Computed values

Crystal & Symmetry & Functional & Result \\
\hline
Ag$_{9}$Ga$_{2}$La$_{3}$ & Immm, no. 71 & DFT-r2SCAN & Ga 4s orbital occupancy per atom 1.4; DOS-weighted average of E − E$_{F}$ over occupied Ga 4s states -6.33 eV; Ga 4p orbital occupancy per atom 2.5; DOS-weighted average of E − E$_{F}$ over occupied Ga 4p states -2.64 eV \\
C$_{2}$GeTa$_{3}$ & P6$_{3}$/mmc, no. 194 & DFT-r2SCAN & Ta 5d orbital occupancy per atom 3.9; DOS-weighted average of E − E$_{F}$ over occupied Ta 5d states -4.34 eV; Ge 4s orbital occupancy per atom 1.4; DOS-weighted average of E − E$_{F}$ over occupied Ge 4s states -9.53 eV; Ge 4p orbital occupancy per atom 2.8; DOS-weighted average of E − E$_{F}$ over occupied Ge 4p states -4.15 eV \\
Ag8Ga2Sn & Imm2 & DFT-r2SCAN & volume-normalized absorption cross section of a small nanosphere in water (400–700 nm) 18 μm²/μm³; volume-normalized absorption cross section of a small nanosphere in water (700–1350 nm) 2.8 μm²/μm³ \\
C$_{14}$H$_{8}$Cu$_{2}$N$_{14}$ & P2$_{1}$/c, no. 14 & r2SCAN+rVV10 & calculated bandgap 1.5 eV \\
Mo$_{4}$TiV$_{5}$ & P4/mmm, no. 123 & DFT-r2SCAN & L* value 81; a* (CIELAB colour) -2; colour coordinate b* 4; colour coordinate C* (CIELAB) 4 \\
Fe$_{2}$Ni$_{9}$Pd & P4/mmm, no. 123 & DFT-r2SCAN & mean net atomic charge of Fe from Bader analysis 0.52 e; mean net atomic charge of Ni from Bader analysis -0.07 e; mean net atomic charge of Pd from Bader analysis -0.39 e \\
NiIrGe & Pnma & DFT-r2SCAN & magnitude of e²qQ/h at the Ge site 42.2 MHz; position of the highest-frequency peak in the germanium NQR spectrum 7.04 MHz \\
CdClO$_{15}$Tl$_{4}$V$_{5}$ & P4, no. 75 & DFT-r2SCAN & electron effective mass for density of states calculations 9.6 mₑ; conduction band effective density of states N$_{c}$ at 300 K 7.5e+20 cm⁻³; gap to the next-higher conduction band 1.03 eV; effective mass of holes 2.5 mₑ; valence-band density-of-states effective mass 4.8 mₑ; valence-band effective DOS at 300 K 2.6e+20 cm⁻³ \\
As2TeSe2 & R-3m & r2SCAN+rVV10 shifted to the HSE06 gap & refractive index at 589 nm (E ⊥ c) 6.47; refractive index n$_{c}$ at 589 nm 7.58 \\
O$_{6}$TeW & R$\bar{3}$, no. 148 & r2SCAN shifted to the HSE06 gap & direct absorption onset at α = 1 μm⁻¹ 3.87 eV; calculated absorption onset relative to the band gap 0.48 eV; direct absorption onset at α = 10 μm⁻¹ 4.17 eV; α at 589 nm (direct transitions only) 0.00 per μm; ideal solar cell efficiency η (thickness L = 0.5 μm, direct absorption) 0.1 % \\
La$_{5}$PtSb$_{2}$ & Pbam, no. 55 & r2SCAN+rVV10 & bulk resistivity times mean free path along the axis where the product is largest 63.5 ×10⁻¹⁶ Ω m² \\
Ba4TeSeI2 & P2/m & r2SCAN+rVV10 & intensity reflection coefficient at 450 nm 7 %; intensity reflection coefficient at 550 nm 3 %; intensity reflection coefficient at 633 nm 3 %; intensity reflection coefficient at 650 nm 4 % \\
B$_{2}$MnO$_{6}$Si & R$\bar{3}$, no. 148 & r2SCAN+U & O 2p orbital occupancy per atom 5.0; occupied O 2p band center relative to the valence band maximum -4.18 eV \\
AsNaNb$_{2}$O$_{8}$ & P2$_{1}$/c, no. 14 & DFT-r2SCAN & sodium electric field gradient (V$_{zz}$) -0.72 ×10²¹ V/m²; η of the EFG at Na 0.85; magnitude of e²qQ/h at the Na site 1.80 MHz; position of the highest-frequency peak in the sodium NQR spectrum 1.00 MHz; arsenic electric field gradient (V$_{zz}$) 3.89 ×10²¹ V/m²; η of the EFG at As 0.11 \\
Co$_{5}$Ga$_{3}$Ge$_{2}$ & Cmcm, no. 63 & DFT-r2SCAN & magnetization M 0.0 μB/atom \\
Sc$_{2}$Te$_{6}$Tl$_{2}$U & C2/m, no. 12 & r2SCAN+rVV10 & thallium electric field gradient (V$_{zz}$) -4.71 ×10²¹ V/m²; η of the EFG at Tl 0.15; scandium electric field gradient (V$_{zz}$) -0.44 ×10²¹ V/m²; η of the EFG at Sc 0.75; magnitude of e²qQ/h at the Sc site 2.35 MHz; position of the highest-frequency peak in the scandium NQR spectrum 0.473 MHz \\